Calculated properties

* Rb5Sn2I3 (C2): r2SCAN+rVV10 first-step mass loss due to I release 36.4 %